crystal  space group  case  functional  minimum B-C distance [Å]  distance between the B atom and the closest Hf site of the perfect lattice [Å]  site-to-site distance d for the B jump [Å]
cubic HfC (hafnium(IV) carbide)  Fm$\bar{3}$m, No. 225  interstitial B (B$_{\mathrm{i}}$) diffusion, B in 2-fold C coordination at the rate-determining saddle point for three-dimensional diffusion  r²SCAN  1.48  1.64  2.03